Calculated properties

Task: estimate the revPBE result for ordered Sn0.5Si0.5O2 [F-43m].
Answer: bulk modulus 95 GPa

Task: estimate the r²SCAN result for antimony [Im-3m].
Answer: bulk modulus 65 GPa
In experiments on Sb (R-3m), the bulk modulus is 39.7 GPa.

Task: estimate the MACE-MPA-0 (machine-learned potential) result for ordered Mg0.25Cd0.75Se [P3m1].
Answer: bulk modulus 41 GPa

Q: What does EAM (force field) give for Co3NiCu2 intermetallic [Cm]?
A: The bulk modulus is 153 GPa.

Task: estimate the PET-OMat-S+D3(BJ) (machine-learned potential) result for ordered HfS1.5Se0.5 [P3m1].
Answer: bulk modulus 42 GPa

Q: What does MACE-MPA-0 (machine-learned potential) give for Mg4As2O9 [P-3] (P-3 order with 67% unlike pairs)?
A: The bulk modulus is 140 GPa.

Q: What does GFN1-xTB (tight binding) give for HfSi4C5 [I-4]?
A: The bulk modulus is 178 GPa.

Task: estimate the PET-OMAD-S (machine-learned potential) result for PbSiGeC [R3m].
Answer: bulk modulus 78 GPa